Simulation summary

With r2SCAN+rVV10, we obtain for a Cu substitutional on Sn in La₂Sn₂O₇ pyrochlore (substituted fraction x = 1/8) a total spin moment ms of the cell of 1 Bohr magnetons and a maximum spin magnetic moment on a single atom of 0.482 Bohr magnetons.